formula; case; functional; remark; ¹¹⁵In nuclear quadrupole coupling constant (C_Q) [MHz]; quadrupolar asymmetry parameter ηQ
InGaZnO4 (amorphous, low density, 5.53 g/cm³); "In atom (bonded to 5 O; 3.39 Å from the defect) at interstitial H (charge -1; as H on metal; nearest metals Zn at 1.7 Å, In at 1.9 Å, Zn at 2.9 Å, In at 2.9 Å and In at 3.4 Å)"; r²SCAN; "such values missed their lab check, which had only other elements; a learned potential made the glass; usually not the lowest form at this charge"; 192; 0.38